Calculated properties

We ran hybrid DFT (HSE06) on tetragonal HfCo$_4$As$_2$ (#136) and found that its density of states within about 0.4 eV of the Fermi energy is 0.197 states/eV per atom, its spin polarization around the Fermi energy is 8.84 % and its largest atomic spin magnetic moment is 1.728 μ_B. When Ba2CaScTi2O9 (P-3m1) is calculated with hybrid DFT (HSE06), the density of states within about 0.4 eV of the Fermi energy is 0.374 states/eV per atom and the highest Γ-point phonon frequency of the simulation cell is 749.1 cm^-1. We ran DFT (r2SCAN) on silver on the indium site (Ag$_{\mathrm{In}}$) in orthorhombic YCo$_2$In (#51) (1 in 8) and found that its density of states within about 0.4 eV of the Fermi energy is 0.652 states/eV per atom, its spin polarization around the Fermi energy is -30.10 % and its largest atomic spin magnetic moment is 1.934 μ_B. We ran DFT-PBEsol on tetragonal GdCo$_9$Si$_2$ (#141) and found that its density of states within about 0.4 eV of the Fermi energy is 1.238 states/eV per atom, its spin polarization around the Fermi energy is -37.67 % and its largest atomic spin magnetic moment is 6.849 μ_B.